Computed values

crystal & system & theory & remark & minimum Al–O bond length [Å] & Al-O bond length (max) [Å] \\
\hline
bare, unpassivated (0001) surface of the α polymorph of Al2O3 & surface Al atom (bonded to 5 O; 0.6 Å below the adsorbate-free surface's top heavy atom) beside reacted Ta(NMe2)5 (split into C8H24N4Ta (on Al and O) and C2H6N (on Al)), adsorbate coverage of 0.73 per nm² & r²SCAN+rVV10 & other products may be lower & 1.73 & 2.26 \\